Computed values

HSE06 gives orthorhombic Sn2MgO5 (Cmcm) (carriers: holes) a hole mass in HSE06, in the lightest direction of 0.63 mₑ, a hole mass in HSE06, in the heaviest direction of 14.77 mₑ, an assured density-of-states mass of the holes in HSE06 of 3.73 mₑ, a complexity factor of the holes in HSE06 of 4.4, an assured complexity factor of the holes in HSE06 of 4.2 and a least vertical distance from the holes' band to the next, near its edge, in HSE06 of 0.19 eV.

HSE06 predicts that hexagonal GaInZn2O5 (P63/mmc) (carriers: holes) has a hole mass in HSE06, in the lightest direction of 2.67 mₑ, an assured density-of-states mass of the holes in HSE06 of 5.13 mₑ, a complexity factor of the holes in HSE06 of 1.5, an assured complexity factor of the holes in HSE06 of 1.5 and a least vertical distance from the holes' band to the next, near its edge, in HSE06 of 0.00 eV.

HSE06 predicts that trigonal Al2Mg2Se5 (P-3m1) (carriers: holes) has a hole mass in HSE06, in the lightest direction of 0.60 mₑ, an assured density-of-states mass of the holes in HSE06 of 1.18 mₑ, a complexity factor of the holes in HSE06 of 1.5, an assured complexity factor of the holes in HSE06 of 1.5 and a least vertical distance from the holes' band to the next, near its edge, in HSE06 of 0.21 eV.

HSE06 predicts that orthorhombic Be2CdSe3 (Cmc21) (carriers: holes) has a hole mass in HSE06, in the lightest direction of 0.51 mₑ, a hole mass in HSE06, in the heaviest direction of 1.21 mₑ, an assured density-of-states mass of the holes in HSE06 of 0.63 mₑ, a complexity factor of the holes in HSE06 of 0.9, an assured complexity factor of the holes in HSE06 of 0.9 and a least vertical distance from the holes' band to the next, near its edge, in HSE06 of 0.06 eV.